| formula | symmetry | system | method | remark | result |
|---|---|---|---|---|---|
| Ag₅In₃ | P3m1 | neutral vacant Ag site (site 2 of 5), supercell of 32 atoms, under silver-rich conditions | hybrid DFT (HSE06) | doubtful: it includes the strain energy of another functional's geometry | E_f 0.7 eV |
| Sr₅SnS₆ | C2/m | - | DFT (r2SCAN) | doubtful | electron effective mass m* 0.44 m_0 |
| PtTaNbS₄Se₂ | Cm | - | HSE06+D3(BJ) | - | electronic density of states near the Fermi level (within about 0.4 eV) 0.115 states/eV per atom; mixing energy relative to PtNb₂S₄Se₂ and PtTa₂S₄Se₂ in the C2/m structure -0.054 meV atom⁻¹ |
| Co₂Pt₂Ni₃ | C2/m | - | HSE12s | - | magnetic moment 1.2 μB per atom |
| V₃Ag₂ | I4/mmm | - | DFT (r2SCAN) | - | volume per atom 15 Å³ per atom |
| SbTe₅ | P2/m | - | optB88-vdW | - | electronic density of states near the Fermi level (within about 0.4 eV) 0.456 states/eV per atom |
| InAsS₄ | I4̄ | Ru dopant on an As site, 1 of 5 replaced | MS0 | - | cell spin magnetic moment 0.999 Bohr magnetons; largest single-site spin moment (m_max) 0.465 Bohr magnetons |
| HfTi₃Bi₂P₂ (112̄0) | P3m1 | 9.2 Å slab | DFT-PBEsol | - | electronic density of states near the Fermi level (within about 0.2 eV) 0.658 states/eV per atom |
| ordered GeS₀.₅Te₀.₅ | Cc | neutral vacant Te site, 32-atom supercell, referenced to the pure elements | hybrid DFT (HSE06) | doubtful: it includes the strain energy of another functional's geometry | E_f 1.4 eV |
| In₅AlP₄Sb₂ | Pmm2 | neutral Sb antisite on the In site (next to 3 P and 1 Sb), 24-atom supercell, referenced to the pure elements | SOGGA | doubtful: it includes the strain energy of another functional's geometry | E_f 1.7 eV |
| 1T-platinum disulfide | - | Bi dopant on a S site, 1 of 18 replaced | r²SCAN+D3(BJ) | doubtful | cell spin magnetic moment 0.407 Bohr magnetons; largest single-site spin moment (m_max) 0.058 Bohr magnetons |
| GaSe₂ | P1̄ | two-dimensional crystal, 4-layer slab | HSE06+D3 | - | computed VBM–CBM gap 1.4 eV |
| AgAl₃AsPTe₂ | I2₁2₁2₁ | - | HISS | - | hole conductivity effective mass (directional harmonic mean) 0.625 m_0 |
| Sr₂CuZn₂Sb₃ | P6₃/mmc | Mg dopant on a Cu site, 1 of 6 replaced | DFT (r2SCAN) | - | ΔE_sub 0.5 eV |
| LaVNiP₂ (100) | I4̄m2 | 7.6 Å slab | hybrid DFT (HSE06) | - | computed VBM–CBM gap 0.4 eV |
| Mg6InAl | P4/mmm | - | hybrid DFT (HSE06) | - | formation enthalpy 0.0 eV/atom |
| PbZn₃S₄ | P4̄3m | Al dopant on a Zn site, 1 of 12 replaced | MACE-MPA-0 (machine-learned potential) | - | ΔE_sub -0.1 eV |
| Tl₂ReCl₂Br₄ (001) | C2/m | 17.7 Å slab | DFT-PBEsol | not the ground state | largest single-site spin moment (m_max) 1.858 Bohr magnetons |
| InCrO₂ (112̄0) | R3̄m | 7.5 Å slab | DFT-PBEsol | - | surface energy per unit area 1.5 J/m2 |
| Zr₃CoBi | P2₁/m | - | r²SCAN+rVV10 | - | electronic density of states near the Fermi level (within about 0.2 eV) 0.778 states/eV per atom |
| Cu₃Nb₂O₈ (010) | P1̄ | 14.4 Å slab | hybrid DFT (HSE06) | not the ground state | IP 2.8 eV |
| Mo₂S₂SeTe | - | P dopant on a Se site in a sheet, 1 of 6 replaced | HISS | doubtful | E_vac − E_CBM 4.8 eV |
| Mg₅Rh₆Bi | Cmmm | - | DFT-PBEsol | - | formation enthalpy -0.4 eV/atom |
| Rb2Co2NiS4 | Fmmm | neutral Co vacancy, 36-atom cell | DFT (r2SCAN) | - | average outward displacement of the defect's nearest neighbors 0.244 Å; maximum change in position of a host atom 0.286 Å |
| LaTiNi2Ge2 | P-3m1 | - | DFT-PBEsol | - | elastic constant C33 176.7 GPa; elastic constant C44 61.66 GPa; Voigt-Reuss-Hill Poisson ratio ν_VRH 0.280; polycrystalline longitudinal elastic wave velocity vl 5.372 km/s; polycrystalline shear wave velocity 2.972 km/s; θD from elastic constants 384.2 K |
| Hf₄Pd₂AgAu₅ | I4mm | - | DFT-PBEsol | - | formation enthalpy -0.7 eV/atom |
| Cd₅Hg₃Se₂Te₆ | Pmm2 | Sb dopant on a Te site (site 2 of 4), 1 of 12 replaced | AM05 | doubtful: it includes the strain energy of another functional's geometry | ΔE_sub 1.3 eV |
| kagome-staircase nickel orthovanadate | - | Sb dopant on a Ni site (site 1 of 2), 1 of 6 replaced | DFT (r2SCAN) | doubtful | ΔE_sub 2.5 eV |
| Hf₆PtSe₂ | P31m | I dopant on a Se site, 1 of 12 replaced | SevenNet-l3i5 (machine-learned potential) | - | ΔE_sub 2.2 eV |
| Pt₂Ag₃ (101̄1) | R3̄m | 4.8 Å slab | hybrid DFT (HSE06) | - | computed VBM–CBM gap 0.0 eV |
| Ti₆PdBi | Pm3̄ | neutral vacant Ti site, simulation box of 32 atoms | hybrid DFT (HSE06) | - | electronic density of states near the Fermi level (within about 0.4 eV) 0.762 states/eV per atom |
| MgY₂Cu₂ | P4/mbm | neutral vacant Mg site, simulation box of 30 atoms | DFT (r2SCAN) | - | average outward displacement of the defect's nearest neighbors 0.029 Å; maximum change in position of a host atom 0.158 Å |